formula & space group & functional & result \\
\hline
La1 Mn2 V1 & P21/c & r²SCAN & maximum on-site magnetic moment 3.81 μ_B; magnetisation μ0M 0.00 T; absolute value of the spin polarization at EF 0.00 % \\
Ir1 Mn1 Ni1 Sc1 Y1 & P21/m & r²SCAN & maximum on-site magnetic moment 3.76 μ_B; magnetisation μ0M 0.00 T; absolute value of the spin polarization at EF 0.00 %; energy of the lowest non-ferromagnetic order relative to the ferromagnetic state -83 meV per magnetic atom \\
CuV3Se6 & P-1 & r²SCAN & maximum on-site magnetic moment 1.59 μ_B; magnetisation μ0M 0.23 T; absolute value of the spin polarization at EF 70 % \\
Ga2V3S6 & P-3 & r2SCAN+rVV10 & maximum on-site magnetic moment 2.09 μ_B; magnetisation μ0M 0.00 T; energy of the lowest non-ferromagnetic order relative to the ferromagnetic state -151 meV per magnetic atom \\